Calculated properties

| Compound | Case | Functional | Remark | Result |
|---|---|---|---|---|
| interstitial F in amorphous Ga-Zn-O with an Ga/Zn atomic ratio of 2/1 | charge -1, as a fluoride ion, with F bonded to Ga at 1.84 Å | r2SCAN meta-GGA | a learned potential made the glass | highest harmonic wavenumber of the defect with the host atoms frozen 464 1/cm; Bader charge of that F -0.80 e |
| interstitial O in a non-crystalline In-Ga-Zn mixed oxide (In:Ga:Zn = 3:1:1 by moles of metal) | charge -2, as an oxide ion, with O bonded to Ga at 2.01 Å, Zn at 2.03 Å, Zn at 2.08 Å, In at 2.18 Å | r2SCAN meta-GGA | a learned potential made the glass | highest harmonic wavenumber of the defect with the host atoms frozen 491 1/cm; Bader charge of that O -1.30 e |